## amorphous InGaZnO4 of low density (5.24 g/cm³), O atom (bonded to 1 Ga and 2 Zn at 1.86 to 1.95 Å), defect-free, quenched sample 2
LAK on r2SCAN geometries results
remark: such values missed their lab check; a learned potential made the glass
oxygen-17 quadrupolar coupling C_Q: -3.12 MHz